We ran optB88-vdW on a 2D slab of triclinic InSe3 [P1, triclinic] (thickness of 2 layers) (remark: doubtful) and found that its electron affinity is 4.21 eV. We ran r²SCAN on cubic Fr2NbBr6 (110) [Fm-3m, cubic] (3.8-Å-thick slab) and found that its density of states within about 0.2 eV of the Fermi level is 1.619 states/eV per atom. When tetragonal Fe9CoPt2 [P4/mmm, tetragonal] is calculated with GGA-PBEsol, the lattice constant a is 4.019 Å and the lattice constant c is 8.948 Å. When monoclinic ordered WSe0.25S1.75 [Cm, monoclinic] is calculated with rev-vdW-DF2, the calculated band gap is 0.94 eV. We ran HSE on tetragonal Pb3SnSe3Te (110) [P4mm, tetragonal] (9.4-Å-thick slab) and found that its calculated smallest direct gap is 0.586 eV. When a Ga substitutional on Al (Ga_Al) in orthorhombic ZnCrAlS4 [Imma, orthorhombic] (substitution level 1/4) is calculated with PBEsol+DMFT, the largest lasting moment of a d shell in the paramagnet is 3.130 μB and the largest instantaneous moment of a d shell is 3.333 μB. We ran revTPSS on BaCaPdO3 [C2/c] (remark: doubtful: it includes the strain energy of another functional's geometry) and found that its formation energy is -2.01 eV per atom. We ran MACE-MPA-0 (machine-learned potential) on a neutral Ag antisite on the Te site (Ag_Te) in hexagonal Sc6AgTe2 [P-62m, hexagonal] (27-atom cell, μi = μi(pure element)) and found that its formation energy is 2.25 eV.